Simulation summary

HSE06 predicts that ordered GeS₀.₅Te₀.₅ (P2₁/m, No. 11) has a calculated band gap of 0.56 eV.

rev-vdW-DF2 gives a sheet of orthorhombic GeS (Pnma) (2 layers) a cleaving energy of 0.53 J/m^2.

PBE+D3 predicts that a 2D slab of Hg₂GeO₄ (Fddd, No. 70) (2-layer stack) has a hole eff. mass (directional harmonic avg.) of 1.606 mₑ.

r2SCAN gives Ga2YAl2N5 (Cm) (remark: doubtful) a CBM effective mass of 0.46 mₑ.

MACE-MPA-0+D3(BJ) (machine-learned potential) gives ordered BaTe₀.₇₅Se₀.₂₅ (Pm-3m, No. 221) an average volume per atom of 41.1 Å^3/atom.

r2SCAN predicts that ordered Mg₂Si₀.₅Ge₀.₅ (P4/mmm, No. 123) has a mixing enthalpy with respect to Fm-3m Mg₂Si and Fm-3m Mg₂Ge of -0.005 meV per atom.

PBEsol predicts that the Vac_Zn[0] defect (site 1 of 4) in ZnS (R3m, No. 160) (32-atom simulation cell) (remark: doubtful) has a total magnetic moment per cell of 0.291 Bohr magnetons and a highest spin magnetic moment among all atomic sites of 0.037 Bohr magnetons.

r2SCAN gives the Vac_N[0] defect (next to 2 Al and 4 Sc) in ordered Sc₀.₅Al₀.₅N (P4/mmm, No. 123) (32-site supercell, all Δμ = 0 relative to the elemental phases) a formation energy E_f of 4.17 eV.

r2SCAN gives the Sn_Ge defect in Mn₂IrGe (F-43m, No. 216) (1 out of 8) (remark: doubtful: it includes the strain energy of another functional's geometry) a substitution energy E_sub of -0.01 eV.

PET-MAD-S 1.6 (machine-learned potential) predicts that a neutral Os vacancy in orthorhombic OsB2 (Pmmn) (24-atom cell, Os-rich) has a formation energy E_f of 3.76 eV.

PBEsol gives a (100) slab of PdNiGe₂ (Pmn2₁, No. 31) (7.1 Å thick film) a work function Φ of 4.46 eV.

PBE gives the Vac_Se[0] defect in ordered HgS₀.₅Se₀.₅ (P3m1, No. 156) (-0.75% biaxial strain in the (0001) plane, 36-atom supercell) an average outward displacement of the defect's nearest neighbors of 0.523 Å and a maximum host-atom displacement of 0.556 Å.

LDA predicts that a (100) slab of Sc₂S₂Se (I-4m2, No. 119) (11.3 Å thick film) has an average nearest-neighbor distance of 2.430 Å, a slab thickness between the outermost nuclei of 10.70 Å and a shortest interatomic distance of 2.235 Å.

PBE gives the Sn_In defect (site 2 of 5) in ordered InP₀.₂As₀.₈ (Cm, No. 8) (1 out of 15) a calculated electronic gap between occupied and empty levels of 0.000 eV.

revTPSS gives In substituting for Si in Mg2SnSiO6 (R3) (1 in 4) a total magnetic moment per cell of 1 Bohr magnetons and a highest spin magnetic moment among all atomic sites of 0.066 Bohr magnetons.

PBE predicts that a (111) slab of CoCu₃ (Pm-3m, No. 221) (6.1 Å thick film) (remark: doubtful: it includes the strain energy of another functional's geometry) has a specific surface energy of 1.45 J/m^2.

HSEsol predicts that the Vac_Ge[0] defect (site 1 of 3) in ordered Ge₁.₅Si₁.₅N₄ (Pm, No. 6) (28-atom simulation cell) has a calculated largest spacing between adjacent energy levels near the Fermi level of 2.479 eV, a calculated electronic gap between occupied and empty levels of 0.000 eV, a total magnetic moment per cell of 3.999 Bohr magnetons and a highest spin magnetic moment among all atomic sites of 0.779 Bohr magnetons.

SevenNet-0 (machine-learned potential) predicts that Bi substituting for Sn in SnGeSe4 (P-3m1) (1 in 4) (remark: doubtful: it includes the strain energy of another functional's geometry) has a substitution energy E_sub of 0.91 eV.

PBEsol predicts that the Vac_Na[0] defect in Suzuki-type Na₆MnCl₈ (30-atom simulation cell) has a total magnetic moment per cell of 9 Bohr magnetons and a highest spin magnetic moment among all atomic sites of 3.861 Bohr magnetons.

LDA predicts that a sheet of gamma-GaSe (R3m) (2 layers) has an ionization energy of 5.69 eV. As measured, GaSe (phase not stated) has an ionisation energy of 5.4 eV.

PBEsol predicts that a (010) slab of Bi₃SbS₂Te₄ (Cm, No. 8) (8.5 Å thick film) has a CBM depth below vacuum of 4.22 eV.

PBEsol gives Al3In5O12 (P1) (remark: doubtful) a hole eff. mass (directional harmonic avg.) of 2.829 mₑ.

MACE-MPA-0 (machine-learned potential) gives the As_Sb[0] defect in ordered GaSb₀.₂₅As₀.₇₅ (P-43m, No. 215) (32-site supercell, all Δμ = 0 relative to the elemental phases) a formation energy E_f of -0.49 eV.

PBEsol predicts that MoRu (P-6m2, No. 187) has an average volume per atom of 14.3 Å^3/atom.